crystal, symmetry, theory, net magnetic moment [μB/atom]
BaNi2Ge2, I4/mmm, r2SCAN+rVV10, 0.00